Calculated properties

According to r2SCAN+U, lithium manganese(II) phosphate (#33) has a ρ of 2.97 g cm⁻³ and an E_compound − E_competing phases of 27 meV atom⁻¹. Experiment gives LiMnPO4 (lithiophilite, Pnma) a density of 3.34 g/cm³.

According to DFT (PBE), wurtz-stannite Li₂CdGeO₄ has a ΔHf of -1.76 eV atom⁻¹.

At the r2SCAN meta-GGA level, Na₂SiO₂Te (#4) shows a ΔHf of -1.92 eV atom⁻¹.

According to r2SCAN meta-GGA, sodium hexachlorotitanate(III) (#51) has a maximum atomic magnetic moment μ_max of 0.78 μ_B, a μ0M of 0.05 T and a ferromagnetic stabilization energy relative to the lowest competing magnetic order of 0.0 meV per magnetic atom.

According to HSE06 hybrid DFT, MgZr(BO3)2 (R-3) has a net spin moment of 0.00 μ_B/atom.

At the r2SCAN+rVV10 level, Cs₂K₂BeP₂ (#166) shows a ρ of 2.76 g cm⁻³, an E_compound − E_competing phases of 26 meV atom⁻¹ and an atomisation energy per atom of 2.55 eV atom⁻¹.

At the r2SCAN+U level, Cs₂FeO(PO₄) (#40) shows a ρ of 4.14 g cm⁻³ and an E_compound − E_competing phases of 52 meV atom⁻¹.

According to DFT-LDA, La₅Sb₃As (#193) has a net spin moment of 0.00 μ_B/atom.

At the r2SCAN meta-GGA level, Zn2BeCrN4 (I-4) shows a ρ of 5.10 g cm⁻³, an E_compound − E_competing phases of 55 meV atom⁻¹ and an atomisation energy per atom of 4.13 eV atom⁻¹.

According to DFT (PBE), SmNi₃Sn₂ (#189) has a modulus of rigidity (G) of 35.3 GPa and a Young's modulus (Y) of 95 GPa.

At the r2SCAN+rVV10 level, C4Cl6 (C2) shows a ρ of 1.86 g cm⁻³, an E_compound − E_competing phases of 167 meV atom⁻¹ and an atomisation energy per atom of 3.94 eV atom⁻¹.

According to DFT (r2SCAN), Fe₃VO₆ (#146) (start: r²SCAN) has a starting DFT (r2SCAN) gap for G0W0 of 0.32 eV.

At the an optimally tuned hybrid (PBE-based) level, MgZn2AlN3 (P2/m) shows a tuned SR EXX fraction of 15.5 % and a mean-square spread of the Wannier orbital chosen for optimal tuning of 1.68 Å².

At the HSE06 hybrid DFT level, AgBiF₄ (#174) shows a ΔHf of -2.00 eV atom⁻¹.

At the DFT (PBE) level, Sr₃Sc₄O₉ (#146) shows a computed bandgap of 3.66 eV.

At the DFT (PBE) level, NaAuSn (#62) shows a ΔHf of -0.37 eV atom⁻¹.